Calculated properties

## single oxygen vacancy with 2 extra H near the amorphous HfO2/amorphous SiO2 heterointerface (model 2), 0.3 Å into the amorphous HfO2 from interface 1
TASK results
remark: one site in one model; a metastable level in HSE06; the same calculation in HSE06 missed its lab check
Fermi level above the amorphous HfO2 VBM at which charge states +1 and 0 have equal formation energy: 0.88 eV